Calculated properties

## Au3CuSn4 (P2/m), -0.8% biaxial strain in the (010) plane
PW91 results
computed band gap: 0.0 eV

## cubic intermetallic LiAg$_{2}$Al (Fm$\bar{3}$m, no. 225)
PBEsol+D3(BJ) results
computed band gap: 0.0 eV

## α-quartz BeF$_{2}$, -0.75% biaxial strain in the (0001) plane
HSE06@PBE results
computed band gap: 10.7 eV

## trigonal ordered Hg$_{0.25}$Zn$_{0.75}$Se$_{0.5}$Te$_{0.5}$ (P3m1, no. 156)
HSE06+D3(BJ) results
computed band gap: 0.4 eV